Computed values

At the transition-state theory on r2SCAN+rVV10 (no better than guessing on published processes) level, the initial uptake of MoCl5 after the inhibitor butylphosphonic acid (100 Pa; a full layer wherever it stays) on clean (001) surface of C54-phase TiSi2 compared with an amorphous SiO2 surface bearing 4.1 OH/nm² (precursor at 10 Pa) (remark: this method missed its lab check on sticking probabilities; first steps on ideal surfaces, not a film's selectivity; one patch of a glass that a learned potential made; the slab has a lower form; this approach missed its lab check on selectivity; uptake on SiO2 is rough) shows a log₁₀ of the uptake-rate ratio of TiSi2(001) to SiO2 at 250 °C of 4.6.